## Au adatom on free-standing 1H-WS₂ monolayer with a W monovacancy, as adsorbed, periodic sheet model with 80 atoms
r2SCAN+rVV10 results
ε_HOMO relative to E_vac on the atom's side: -5.33 eV
ε_LUMO relative to E_vac on the atom's side: -4.85 eV

## Ir growth on Ir(111) by thermal ALD with alternating pulses of Ir(C₂H₄)₂(acac) and NH₃, doses: 10 Pa for 2 s then 100 Pa for 10 s, with 5 s purges, acac: acetylacetonate
a mean-field microkinetic model on optB88-vdW//rev-vdW-DF2 (worse than guessing on published processes) results
remark: this model missed its lab check; the model has no sink for the precursor's carbon, so any that stays limits growth; self-limited growth, with solid C favoured
net Ir loading per cycle at T = 300 °C: 1.2 atoms/nm²

## gas-phase reaction Nb(NMe2)5 → NbH(NMe2)4 + MeN=CH2
PBE0-D3(BJ) results
remark: not checked against measurements
ΔrH(298 K): 159.1 kJ/mol
ΔS(298 K, 1 bar) for the reaction: 208 J/(mol K)

## a-Ga-Zn-O (cation ratio Ga:Zn = 2:1), O atom (bonded to 2 Ga and 1 Zn; 3.65 Å from the defect) at interstitial H (charge -1; as a hydroxyl; nearest metals Zn at 2.6 Å, Zn at 2.6 Å, Zn at 2.6 Å, Zn at 2.7 Å and Zn at 2.7 Å)
r2SCAN results
remark: such values missed their lab check; a learned potential made the glass; metals trap two of the electrons, and in HSE06 such forms are almost never as stable as charge +1; includes a lasting rearrangement of the glass
¹⁷O quadrupole coupling constant (C_Q): 5.67 MHz
EFG tensor asymmetry: 0.23

## cyclo[CH(SiCl)CHCHCHCH] adsorbed on Si-terminated C54-TiSi₂(111)
RPBE//rev-vdW-DF2 results
remark: the same calculation in rev-vdW-DF2 missed its lab check; some starts fell apart, so it may be short-lived
formation energy with HCl(g), SiH₄(g), CH₄(g) and H₂(g) as reference species: 6.16 eV

## Ce-doped antipolar orthorhombic Pbca Hf₀.₅Zr₀.₅O₂ with 37.5% of the cation sites occupied by Ce, zero stress, one Ce₁₂Hf₁₀Zr₁₀O₆₄ special quasirandom structure (SQS)
r2SCAN+rVV10 results
effective coordination number of cerium: 7.0
mean bond length around Ce: 2.290 Å
effective coordination number of hafnium: 6.8
mean bond length around Hf: 2.150 Å
effective coordination number of zirconium: 6.7
mean bond length around Zr: 2.159 Å

## WF₆ adsorbed on the clean m-ZrO₂(1̄11) surface, coverage 0.75 per nm², reacted: split into WF5 (on O and Zr) and F (on Zr), 1 W-F bond opened
RPBE-D3//r2SCAN+rVV10 results
remark: not checked against measurements; other products may be lower
energy change on reactive adsorption of the gas-phase molecule (negative if exothermic): -1.62 eV

## clean molybdenum (110) surface, reaction pyrrole → NC4H4* + H* (by N-H scission), 1.12 nm² of surface per supercell
r2SCAN+rVV10 results
dTS(N–H) of the bond cleaved in the reaction: 1.39 Å
lower limit of the transition-state imaginary frequency: 1432 1/cm